Calculated properties

- initially bare rutile GeO2(110), after replacing 0.9 O per nm² by S, reaction O(surface) + H2S(g) → S(surface) + H2O(g), cell area 1.07 nm²: HSE06//r2SCAN+rVV10 (remark: not checked against measurements; sensitive to the slab's thickness) average reaction energy from zero to this coverage -0.04 eV
- amorphous In-Ga-Zn oxide (In:Ga:Zn = 2:3:1), O atom (bonded to 1 In and 2 Ga; 3.16 Å from the defect) at an O vacancy holding two H (charge 0; as two H on metals; the missing O was bonded to 1 In, 2 Ga and 1 Zn; nearest metals Ga at 2.0 Å, Ga at 2.2 Å, In at 2.3 Å, Zn at 2.8 Å and Ga at 3.4 Å): LAK on r2SCAN geometries (remark: such values missed their lab check; a learned potential made the glass) ¹⁷O quadrupolar coupling constant C_Q 4.60 MHz